[SOGGA] Ti4GaGe7 (space group C2, monoclinic), Si_{Ge} (site 1 of 5), 1-in-28 replacement: density of states within about 0.4 eV of the Fermi level = 0.291 states/eV per atom
[hybrid DFT (HSE06)] In7As4Sb3 (space group R3, rhombohedral), Si_{As} (site 2 of 2), 1-in-8 replacement: substitution energy = 1.80 eV
[DFT (PBEsol)] (11-20) ordered Mg0.2Cd0.4Zn0.4Se surface (space group R3m, rhombohedral), t_film = 4.1 Å: electron affinity = 3.62 eV
[DFT (PBEsol)] (10-10) Sc3RhGa3Si2 surface (space group P-62m, hexagonal), t_film = 22.6 Å: work function = 3.57 eV
[DFT (LDA)] Bi4TeSeS (space group P21/m) (remark: doubtful: it includes the strain energy of another functional's geometry): formation energy = -0.23 eV/atom
[DFT (PBEsol)] Pd2SeS3 (space group P21), (100) surface, 5.8 Å film: electron affinity = 4.66 eV
[M11] ZrBr2I2 (space group C2/c, monoclinic), V_{Zr}×, 30-atom supercell: calculated gap between filled and empty levels = 5.705 eV
[rev-vdW-DF2] Ba2MgAu4Si3 (space group P-4m2), Al substituting for Si (4-fold site), 1 in 12: density of states within about 0.4 eV of the Fermi level = 0.434 states/eV per atom
[TM] GaAl3N4 (space group P-4m2), neutral Al vacancy (site 1 of 2), 32-atom cell (remark: doubtful: the moment doesn't fit the electron count, so bands are partly filled on this k-mesh): net spin moment of the cell = 0.875 μB, largest spin moment on one atom = 0.144 μB
[LDA (VWN)] MnS2 (space group P-3m1), sheet, 3 layers: density of states within about 0.2 eV of the Fermi level = 0.445 states/eV per atom, spin polarisation near the Fermi level = -20.60 %, largest spin moment on one atom = 2.798 μB
[DFT (PBEsol)] (001) ErTiSi surface (space group P4/nmm, tetragonal), t_film = 7.5 Å: density of states within about 0.2 eV of the Fermi level = 3.015 states/eV per atom, spin polarisation near the Fermi level = -69.02 %, largest spin moment on one atom = 2.484 μB
[DFT (r2SCAN)] TiGe3O8 (space group P2/m, monoclinic), V_{Ti}×, 48-atom supercell (remark: doubtful: the moment doesn't fit the electron count, so bands are partly filled on this k-mesh): net spin moment of the cell = 3.889 μB, largest spin moment on one atom = 0.727 μB
[r2SCAN+SOC] Ti2SiMoC4 (space group P3m1, trigonal), Ti_{Mo}× (site 2 of 2), 48-atom supercell: density of states within about 0.4 eV of the Fermi level = 0.361 states/eV per atom
[DFT (LDA)] Pt2SSe3, sheet (remark: doubtful): electron affinity = 4.81 eV
[DFT (PBEsol)] KC2N2I (space group C2/m): bulk modulus = 11 GPa
[DFT (r2SCAN)] TaPt2, thin (001)-oriented layer, thickness ≈ 10 Å, Ni substituted for the outermost Pt: work function = 4.57 eV
[r2SCAN+SOC] (11-20) Mg2Pd3Sn2 surface (space group R3m, rhombohedral), t_film = 11.2 Å (remark: doubtful): density of states within about 0.2 eV of the Fermi level = 0.447 states/eV per atom
[HSE12] (11-20) ordered AlP0.4As0.4Sb0.2 surface (space group R3m, rhombohedral), t_film = 4.0 Å (remark: doubtful: it includes the strain energy of another functional's geometry): surface energy = 0.63 J/m2
[DFT (LDA)] Sn2HfSiO6 (space group R3, rhombohedral), V_{Hf}×, 40-atom supercell (remark: doubtful: the moment doesn't fit the electron count, so bands are partly filled on this k-mesh): calculated widest gap near the Fermi level = 2.271 eV, calculated gap between filled and empty levels = 0.000 eV
[hybrid DFT (HSE06)] ZnGaNO (space group Pmc21): calculated widest gap near the Fermi level = 2.650 eV, calculated gap between filled and empty levels = 2.650 eV
[DFT (PBEsol)] Ba2RuIrGa6 (space group Fm-3m), Au substituting for Ru, 1 in 4 (remark: doubtful): substitution energy = 0.69 eV
[PBEsol+SOC] (110) TiCoNiCu surface (space group P4mm, tetragonal), t_film = 6.3 Å: net magnetic moment = 0.10 μB/atom
[PET-OMat-S+D3(BJ) (machine-learned potential)] Cs2SrSn2Se4 (space group C2/m, monoclinic), Sn_{Se}× (7-fold site), vs. pure elements, 27 atoms/cell: formation energy = 3.38 eV
[DFT (r2SCAN)] Cd3PI3 (space group Pm, monoclinic), Ag_{Cd} (site 2 of 3), 1-in-12 replacement: net spin moment of the cell = 1 μB, largest spin moment on one atom = 0.358 μB
[HSE12s] (100) Co3PtPd2 surface (space group C2/m, monoclinic), t_film = 10.9 Å: net magnetic moment = 1.34 μB/atom
[DFT (LDA)] InGaNAs (space group Pmc21), C substituting for N, 1 in 8 (remark: doubtful: it includes the strain energy of another functional's geometry): substitution energy = 3.08 eV
[PET-MAD-S 1.6 (machine-learned potential)] La3GeN (space group C2/m, monoclinic), H_{i}×, vs. pure elements, 30 atoms/cell: formation energy = 0.00 eV
[DFT (r2SCAN)] (100) Cu2GeSe2Te surface (space group Imm2, orthorhombic), t_film = 8.1 Å: surface energy = 0.35 J/m2
[hybrid DFT (HSE06)] Mn5Fe2Ni3 (space group P4/mmm), (110) surface, 4.0 Å film: calculated band gap = 0.00 eV
[OFR2] Sc3Pd4Ag (space group R-3m, rhombohedral), Ni_{Pd} (next to 3 Ag, 6 Pd and 5 Sc), 1-in-16 replacement: density of states within about 0.4 eV of the Fermi level = 0.591 states/eV per atom
[DFT (r2SCAN)] FrRuF6 (space group R-3m, rhombohedral): formation energy = -2.39 eV/atom
[PBEsol+SOC] NbCo2Ni (space group R-3m, rhombohedral): density of states within about 0.4 eV of the Fermi level = 0.833 states/eV per atom, largest spin moment on one atom = 0.244 μB, largest orbital moment on one atom, in size = 0.009 μB